Simulation summary

| crystal | symmetry | method | remark | formation energy [eV per atom] |
|---|---|---|---|---|
| RhZnH6 | R-3, rhombohedral | HSE06 hybrid DFT | doubtful: it includes the strain energy of another functional's geometry | 0.27 |